Simulation summary

With r2SCAN+rVV10, we obtain for a C atom (bonded to N and 2 C; one of 2 alike) of intact adsorbed benzotriazole on bare monoclinic HfO2(-111) (coverage 0.76 per nm²) (remark: at best metastable, as a reacted form is lower) a bond length C-N of 1.37 Å, a shortest bond length C-C of 1.40 Å, a longest bond length C-C of 1.41 Å and a height above the adsorbate-free surface's top heavy atom of 1.8 Å.